Calculated properties

Within r²SCAN, a neutral Ba vacancy in BaCuCrTe3 (P21/m) (24-atom cell) is found to have a mean outward displacement of first-shell atoms from the defect site of -0.018 Å and a largest displacement of a host atom of 0.085 Å.
Neutral antisite vanadium on the cobalt sublattice (next to 8 Si) in tetragonal VCo₃Si₅ (I4̄m2) (36-atom supercell) was studied in r²SCAN, where its mean outward displacement of first-shell atoms from the defect site equals 0.125 Å and its largest displacement of a host atom equals 0.289 Å.